DFT results

Calculations on RuTiSr$_{2}$O$_{6}$ (space group #87) with r²SCAN yield a DOS-weighted average phonon frequency ω$_{av}$ of 317 cm⁻¹, a first-moment Debye temperature of 609 K, a largest phonon DOS gap of 144 cm⁻¹, a zero-point energy (ZPE) of 59.0 meV/atom and a specific heat capacity at constant volume c$_{V}$ (T = 298 K) of 0.477 kJ/(kg K). Calculations on CaSrLi$_{4}$Si$_{2}$O$_{8}$ (space group #57) with r²SCAN yield a one-dimensional r.m.s. amplitude of vibration of lithium atoms at 0 K of 0.077 Å, a one-dimensional r.m.s. amplitude of vibration of strontium atoms at 0 K of 0.042 Å, a one-dimensional r.m.s. amplitude of vibration of calcium atoms at 0 K of 0.047 Å, a one-dimensional r.m.s. amplitude of vibration of silicon atoms at 0 K of 0.041 Å and a one-dimensional r.m.s. amplitude of vibration of oxygen atoms at 0 K of 0.056 Å. Calculations on CrMg$_{2}$CaN$_{4}$ (space group #31) with r²SCAN yield an averaged LO-phonon energy E$_{LO}$ of 76 meV. With r²SCAN, we obtain for HfGeO$_{4}$ (space group #88) an rms deviation of oxygen atoms from their equilibrium positions along one axis at 0 K of 5.1 pm, an rms deviation of oxygen atoms from their equilibrium positions along one axis at 300 K of 6.8 pm, an rms deviation of germanium atoms from their equilibrium positions along one axis at 0 K of 3.3 pm, an rms deviation of germanium atoms from their equilibrium positions along one axis at 300 K of 5.4 pm, an rms deviation of hafnium atoms from their equilibrium positions along one axis at 0 K of 2.6 pm and an rms deviation of hafnium atoms from their equilibrium positions along one axis at 300 K of 5.1 pm. Calculations on cinnabar (HgS) (calculated at 300 K) with r2SCAN+rVV10 yield a κ$_{ph}$ of 1.2 W/(m K), a lattice thermal conductivity κ$_{pure}$ of isotopically pure material of 1.2 W/(m K), a lattice thermal conductivity at a grain size of 100 nm of 1.0 W/(m K), a phononic thermal diffusivity of 0.75 mm²/s, an isochoric volumetric heat capacity of 1.62 MJ/(m³ K) and a heat-capacity-weighted anharmonic linewidth (% of frequency) of 3.2. With PBEsol + spin-orbit coupling, we obtain for Ti$_{3}$HfN$_{4}$ (space group #65) a phonon energy ħω below which 50% of the resistivity ρ(77 K) arises of 22 meV. With r2SCAN+U, we obtain for Au$_{2}$FeF$_{8}$ (space group #14) (remark: has imaginary modes; without LO-TO splitting) a maximum zone-center phonon frequency (no LO-TO splitting) of 564 cm⁻¹. Calculations on hole transport in Al$_{2}$BaP$_{2}$ (space group #14) with HSE06 + spin-orbit coupling yield a thermopower S with 1e+18 carriers/cm³ at 300 K of 582 uV/K, a thermopower S with 1e+19 carriers/cm³ at 300 K of 384 uV/K, a thermopower S with 1e+20 carriers/cm³ at 300 K of 188 uV/K and a thermopower S with 1e+21 carriers/cm³ at 300 K of 40 uV/K. Calculations on electrons in GeP3 (space group R-3m) with r2SCAN + spin-orbit coupling (remark: The undoped crystal's own electrons and holes change the coefficient by 10 μV/K or more up to 10²¹ per cm³ at 300 K, up to 10²¹ at 600 K and up to 10²¹ at 900 K, and the second set's often at heavier doping and lower temperature too. Those values, of which some even have their sign reversed, hang on the overlap, and on giving electrons and holes the same relaxation time. r2SCAN can close a real gap. HSE06 gives these bands no gap) yield a thermopower S with 1e+18 carriers/cm³ at 900 K of 9 uV/K, a thermopower S with 1e+19 carriers/cm³ at 900 K of 9 uV/K, a thermopower S with 1e+20 carriers/cm³ at 900 K of 9 uV/K and a thermopower S with 1e+21 carriers/cm³ at 900 K of 11 uV/K. With r²SCAN, we obtain for NaPr$_{2}$S$_{2}$O$_{8}$F$_{3}$ (space group #15) a root-mean-square displacement of sulfur atoms along a at 298 K of 0.078 Å, an rms displacement of S along the b axis at 298 K of 0.068 Å, an rms thermal displacement of S atoms parallel to c at 298 K of 0.074 Å, a root-mean-square displacement of oxygen atoms along a at 298 K of 0.109 Å, an rms displacement of O along the b axis at 298 K of 0.102 Å and an rms thermal displacement of O atoms parallel to c at 298 K of 0.104 Å. With r2SCAN + spin-orbit coupling, we obtain for Sb$_{3}$AsTe$_{6}$ (space group #11) (remark: The undoped crystal's own electrons and holes change the coefficient by 10 μV/K or more up to 10¹⁹ per cm³ at 300 K, up to 10²⁰ at 600 K and up to 10²⁰ at 900 K, and the second set's often at heavier doping and lower temperature too. Those values, of which some even have their sign reversed, hang on the gap, and on giving electrons and holes the same relaxation time. r2SCAN usually makes a gap too narrow. HSE06 gives these bands a gap of 0.28 eV) an intrinsic S at 300 K of -151 uV/K, an intrinsic S at 600 K of -105 uV/K and an intrinsic S at 900 K of -90 uV/K. With r²SCAN, we obtain for TiBiSbO$_{6}$ (space group #163) a one-dimensional r.m.s. amplitude of vibration of bismuth atoms at 298 K of 0.090 Å, a one-dimensional r.m.s. amplitude of vibration of titanium atoms at 298 K of 0.077 Å, a one-dimensional r.m.s. amplitude of vibration of antimony atoms at 298 K of 0.064 Å and a one-dimensional r.m.s. amplitude of vibration of oxygen atoms at 298 K of 0.085 Å.